crystal	symmetry	case	functional	remark	result
wurtzite GaN	P63mc	Ga-on-N antisite defect, charge +1, spin 3/2, about C3v symmetry, nucleus: Ga with 4 N at 1.92 to 1.96 Å, 4.94 Å from the atom with the most spin, mean of 3 alike	DD-PBE0 on HSE06 geometries	-	quadrupole coupling eQVzz/h of ⁶⁹Ga -10.7 MHz; net spin on the atom (in its Voronoi cell) 0.008 electrons
monoclinic InGaZnO4	P2/m	substitutional N impurity at the O site complexed with a Ga-on-Zn antisite defect, Ga and Zn ordered in rows, charge +1, spin 1/2, on the O site with 2 Ga and 2 Zn at a mean 2.03 Å, about Cs symmetry, nucleus: Ga with 3 O at 1.86 to 1.91 Å and 1 N at 1.93 Å, part of the defect, 1.93 Å from the atom with the most spin	r2SCAN on HSE06 geometries	-	quadrupole coupling eQVzz/h of ⁶⁹Ga 17.7 MHz; net spin on the atom (in its Voronoi cell) -0.008 electrons
β-Ga2O3	-	Ga vacancy defect complexed with a substitutional F impurity at the O site, charge +1, spin 3/2, on the Ga site with 4 O at a mean 1.84 Å and the O site with 3 Ga at a mean 1.91 Å, about Cs symmetry, nucleus: Ga with 4 O at 1.82 to 1.87 Å, 1.87 Å from the atom with the most spin, mean of 2 alike	HSE06	the ground state is unsure	quadrupole coupling eQVzz/h of ⁶⁹Ga -20.1 MHz; field-gradient asymmetry η 0.41; net spin on the atom (in its Voronoi cell) -0.006 electrons; net s spin on the atom (in its PAW sphere) -0.006 electrons; net p spin on the atom (in its PAW sphere) -0.011 electrons; net d spin on the atom (in its PAW sphere) 0.006 electrons